r²SCAN run on Mg2Pd2Ga3 (C2/m) finished: average nearest-neighbor distance at the 10-coordinate Pd site = 2.703 Å
r²SCAN run on D019 Mn3Ge, ε_[0001] = +0.75%, uniaxial finished: total magnetic moment per atom = 2.62 μB/atom [experiment: unstrained Mn3Ge (D0_22, I4/mmm): saturation moment per atom = 0.23 μB (298 K, composition Mn3.4Ge)]
MS1 run on In3Ga2P5 (P4/mmm, tetragonal) finished: calculated energy band gap = 0.00 eV
GGA-PBEsol run on Sr2MgSO6 (Fm-3m, cubic) finished: B0 = 151 GPa
SCAN+rVV10 run on Ca2Ir2Al (Immm, orthorhombic) (remark: doubtful: it includes the strain energy of another functional's geometry) finished: formation energy per atom = -0.70 eV/atom
GGA-PBEsol run on samarium oxyfluoride (P4/nmm, tetragonal) finished: ρ = 8.315 g/cm3, average distance from each atom to its closest neighbor = 2.324 Å, unit-cell parameter a = 3.465 Å, lattice parameter c = 6.167 Å, average nearest-neighbor distance at the 13-coordinate O site = 2.738 Å [experiment: SmOF (phase not stated): density = 7.17 g/cm³]
CAM-B3LYP run on CsAgO (I4/mmm) finished: elastic stiffness coefficient c33 = 39.18 GPa, elastic stiffness coefficient c44 = 5.81 GPa, Poisson's ratio (Hill) = 0.339, isotropic aggregate VP = 2.646 km/s, transverse sound velocity vt of the polycrystalline aggregate = 1.305 km/s, Debye temperature derived from elastic moduli = 143.1 K
PET-OMat-S (machine-learned potential) run on RePd7Pt (Imm2, orthorhombic) finished: G_Hill = 73.52 GPa, Young's modulus (Voigt–Reuss–Hill average) = 195.8 GPa, Poisson's ratio (Hill) = 0.331, isotropic aggregate VP = 4.613 km/s, transverse sound velocity vt of the polycrystalline aggregate = 2.317 km/s, Debye temperature derived from elastic moduli = 312.5 K
HSE run on Mg2LiAlTe4 (I-42m, tetragonal) finished: calculated energy band gap = 3.34 eV
MACE-MPA-0 (machine-learned potential) run on Sc5AlGaN7 (R3m, rhombohedral), (0001) in-plane biaxial strain of -1.5% finished: E(ε) − E(0) = 7.943 meV atom⁻¹, mean in-plane stress (negative in compression) = -8.090 GPa
rSCAN run on GaAsO4 (P21/c) finished: electron effective mass m* = 0.28 m_0
r2SCAN+D3(BJ) run on HfSnPtSe6 (P3m1, trigonal) finished: atomic volume = 24.3 A^3/atom